Computed values

type-II clathrate germanium by DFT-r2SCAN → electron effective mass m* 0.20 m_e; vs experimental value: Ge (phase not stated): electron mass = 0.55 m_e (4 K, density-of-states)
triclinic Li2Mn3SbO8 (space group P-1) by r2SCAN+U → magnitude of the spin contribution to the manganese magnetic moment in the presence of SOC 3.36 μ_B, total spin mag. moment incl. SO coupling 4.00 μB per formula unit
Zr4MoC5 (space group R-3m) by DFT-r2SCAN → interband part of Im ε(ω) at a photon energy of 0.5 eV 24, interband part of Im ε(ω) at a photon energy of 0.75 eV 35, interband part of Im ε(ω) at a photon energy of 1 eV 66, interband part of Im ε(ω) at a photon energy of 1.25 eV 37, interband part of Im ε(ω) at a photon energy of 1.5 eV 18, interband part of Im ε(ω) at a photon energy of 2 eV 13
V2FeB2 (space group Immm) by DFT-r2SCAN → shortest B–B distance 1.73 Å, Fe–B nearest-neighbor distance 2.08 Å, V–B nearest-neighbor distance 2.25 Å